First-principles data

We ran DD-r2SCAN on Se on O's site in InGaZnO4 (space group P2/m) (with its cations ordered, on the O site with 2 Ga + 2 Zn neighbours at a mean 2.03 Å, net spin 0 μB at charge +2 and 1 μB at charge +1) (remark: one charge is never the lowest (negative U)) and found that its (2+/+) double donor level above the valence band is 1.81 eV and its (2+/+) double donor level below the conduction band is 2.27 eV. When Ti on Mo's site in 2H-MoSe2 (space group P63/mmc) is calculated with r2SCAN+rVV10 with HSE06 band edges (remark: less sure for a partly filled d or f shell; a lower state may be missing; this method missed its lab check), the (0/-) acceptor level above the valence band is 0.34 eV and the (0/-) acceptor level below the conduction band is 1.05 eV. When tin at the hafnium position (Sn(Hf)) in tetragonal HfO2 (space group P42/nmc) is calculated with HSE06 (remark: the host's gap may be too narrow), the (0/2-) transition level above the valence band is 4.41 eV and the (0/2-) transition level below the conduction band is 1.90 eV. We ran HSE06 on interstitial N in rutile GeO2 (space group P42/mnm) (remark: a lower state may be missing; the host's gap may be too narrow; this method missed its lab check) and found that its (+/0) donor level above the valence band is 1.71 eV, its (+/0) donor level below the conduction band is 2.09 eV, its (0/-) acceptor level above the valence band is 3.03 eV and its (0/-) acceptor level below the conduction band is 0.77 eV. When interstitial Na in alpha-quartz SiO2 (space group P3221) (net spin 1 μB at charge 0 and 0 μB at charge -1, in a metastable form at charge -1) is calculated with HSE06 (remark: one charge is never the lowest (negative U)), the (0/-) acceptor level above the valence band is 6.50 eV and the (0/-) acceptor level below the conduction band is 1.32 eV. When Cd on Ge's site in GeSi3 (space group P-4m2) (an ordered alloy) is calculated with DD-RSH-CAM (remark: may be too deep; this method missed its lab check), the (0/-) acceptor level above the valence band is 0.42 eV and the (0/-) acceptor level below the conduction band is 0.47 eV. We ran DD-PBE0 on r2SCAN geometries on one additional In atom in an amorphous SiOₓ network with x = 1.5 (averaged over the lowest-energy site in each cell) (remark: not checked against measurements; the glass is a bond-switching model; a charge between them is left out, as it didn't stay on the guest) and found that its (3+/+) transition level above the valence band is 0.59 eV. We ran dielectric-dependent range-separated hybrid r2SCAN on S-substitutional Te in freestanding ML 1T-ZrS2 (remark: such values missed their lab check) and found that its (2+/0) transition level above the valence band is 0.68 eV, its (2+/0) transition level below the conduction band is 2.18 eV and its absolute (+2/0) transition level (vacuum level = 0) is -6.82 eV. We ran r2SCAN+rVV10 on a vacancy of Se in free-standing monolayer PdSe2 (pentagonal) (remark: such values missed their lab check) and found that its (-/2-) double acceptor level above the valence band is 2.11 eV, its (-/2-) double acceptor level below the conduction band is -0.50 eV and its absolute (-1/-2) transition level (vacuum level = 0) is -3.51 eV. We ran PBEsol on r2SCAN geometries on an extra Na atom in silicon-rich hydrogenated amorphous silicon nitride (SiN:H) with 13% H (mean over cells' lowest sites) (remark: not checked against measurements; the glass is a bond-switching model; charge or spin leaves the guest in some cells) and found that its (+/0) donor level above the valence band is 1.74 eV. We ran r²SCAN on N_O in amorphous In-Ga-Zn-O (In:Ga:Zn = 3:1:2) (first coordination shell of the O site before defect formation: Zn 1.93 Å, In 2.17 Å, Zn 2.22 Å, In 2.26 Å) (remark: a learned potential made the glass; not checked against measurements, and a related check on crystals missed; one site in one model) and found that its (+/-) transition level above the valence band is 0.63 eV. When one excess Ir atom in hydrogenated a-SiCN at 39 at.% H (averaged over the lowest-energy site in each cell) is calculated with PBEsol on r2SCAN geometries (remark: not checked against measurements; the glass is a bond-switching model), the (+/0) donor level above the valence band is 1.55 eV and the (0/-) acceptor level above the valence band is 1.83 eV. We ran HSE06 on Si interstitial inside the layer of free-standing monolayer 2H-WSe2 (remark: the carrier is lower when delocalised; the same atoms are lower as another defect; such values missed their lab check) and found that its (0/-) acceptor level above the valence band is 2.42 eV, its (0/-) acceptor level below the conduction band is -0.34 eV and its absolute (0/-1) transition level (vacuum level = 0) is -3.06 eV. When an extra Ru atom in organosilicate glass (SiCOH) with one methyl group to each Si (mean over cells' lowest sites) is calculated with PBEsol on r2SCAN geometries (remark: not checked against measurements; the glass is a bond-switching model; this method may prefer other sites), the (2+/+) double donor level above the valence band is 0.77 eV and the (+/0) donor level above the valence band is 1.38 eV. When a nickel interstitial defect (Ni(i)) in monoclinic Al3YN4 (space group Cm) (alloy with an ordered atomic arrangement) is calculated with HSE06 (remark: a lower state may be missing; less sure for a partly filled d or f shell; the host's gap may be too narrow; this method missed its lab check), the (2+/+) double donor level above the valence band is 1.01 eV, the (2+/+) double donor level below the conduction band is 2.73 eV, the (+/0) donor level above the valence band is 2.26 eV and the (+/0) donor level below the conduction band is 1.48 eV. When a lithium–fluorine defect pair (Li(Ga)–F(i)) in wurtzite GaN (space group P63mc) (most stable configuration of each charge state) is calculated with HSE06 (remark: not checked against measurements), the (-/2-) double acceptor level above the valence band is 2.16 eV, the pressure coefficient of ε(-1/-2) − EV is 9 meV/GPa and the ∂(E_CBM − ε(-1/-2))/∂P is 30 meV/GPa. We ran G0W0 from r2SCAN + r2SCAN relaxation energies on tungsten at the indium position (W(In)) in monoclinic ordered In0.125Al0.875N (space group Cm) (alloy with an ordered atomic arrangement) (remark: spin-orbit coupling matters here, and is left out; less sure for a partly filled d or f shell; an unsure finite-size correction; the host's gap may be too narrow; not converged with the cell's size; not checked against measurements) and found that its (3+/2+) triple donor level above the valence band is 1.87 eV. When B on Y's site in cubic Y2O3 (space group Ia-3) (on the 8a site with 6 O neighbours at a mean 2.28 Å) is calculated with HSE06 (remark: the carriers may be the host's own; a charge may not be stable; the host's gap may be too narrow), the (4+/3+) transition level above the valence band is 0.72 eV, the (4+/3+) transition level below the conduction band is 4.94 eV, the (3+/+) transition level above the valence band is 0.82 eV and the (3+/+) transition level below the conduction band is 4.83 eV. When S on O's site in Si2ON2 (space group Cmc21) is calculated with HSE06 (remark: the host's gap may be too narrow), the (+/0) donor level above the valence band is 0.26 eV, the (+/0) donor level below the conduction band is 6.34 eV, the (0/2-) transition level above the valence band is 5.94 eV and the (0/2-) transition level below the conduction band is 0.66 eV. We ran HSE06 on niobium at the silicon position (Nb(Si)) in beta-Si3N4 (space group P63/m) (most stable configuration of each charge state) (remark: not checked against measurements) and found that its (+/0) donor level above the valence band is 2.56 eV, its pressure coefficient of ε(+1/0) − EV is 9 meV/GPa and its ∂(E_CBM − ε(+1/0))/∂P is 4 meV/GPa. When an aluminum–oxygen defect pair (Al(Ga)–O(i)) in monoclinic Ga2O3 (most stable configuration of each charge state) is calculated with r²SCAN (remark: not checked against measurements), the (0/2-) transition level above the valence band is 2.29 eV, the pressure coefficient of ε(0/-2) − EV is 4 meV/GPa and the ∂(E_CBM − ε(0/-2))/∂P is 41 meV/GPa. When Ge on Ga's site in free-standing monolayer GaS is calculated with HSE06 (remark: such values missed their lab check), the (+/0) donor level above the valence band is 2.17 eV, the (+/0) donor level below the conduction band is 1.07 eV, the absolute (+1/0) transition level (vacuum level = 0) is -4.60 eV, the (0/-) acceptor level above the valence band is 2.50 eV, the (0/-) acceptor level below the conduction band is 0.74 eV and the absolute (0/-1) transition level (vacuum level = 0) is -4.28 eV. We ran G0W0 from r2SCAN + r2SCAN relaxation energies on interstitial Au in α-Al2O3 (space group R-3c) (remark: a lower state may be missing; spin-orbit coupling matters here, and is left out; less sure for a partly filled d or f shell; an unsure finite-size correction; the carriers may be the host's own; a charge may not be stable; the host's gap may be too narrow; the guest may have taken a host atom's site; not converged with the cell's size; not checked against measurements) and found that its (5+/4+) transition level above the valence band is 0.95 eV. We ran dielectric-dependent range-separated hybrid r2SCAN on an adatom of F on free-standing monolayer SnO (remark: such values missed their lab check) and found that its (+/-) transition level above the valence band is 2.36 eV, its (+/-) transition level below the conduction band is 3.26 eV and its absolute (+1/-1) transition level (vacuum level = 0) is -4.70 eV.